Calculated properties

Within hybrid DFT (HSE06), the S_{O}–Mg_{Si} center in alpha-quartz SiO2 (charge -1, spin 1/2, about C1 symmetry, nucleus: O with 1 Si at 1.57 Å and 1 Mg at 1.89 Å, 2.67 Å from the atom with the most spin) is found to have a p-projected spin magnetization within the atom's PAW sphere of 0.097 electrons.
The H_{i}–V_{C} center in 4H-SiC (hexagonal C site, spin moment 1 μB in charge state +2 and 0 μB in charge state +1, metastable in charge state +1) was studied in hybrid DFT (HSE06) (remark: one charge is never the lowest (negative U); from an extrapolated curve; such barriers missed their lab check, and real ones can be far lower), where its classical hole-capture energy barrier from the crossing of the configuration-coordinate curves, initial charge +1 equals 0.01 eV.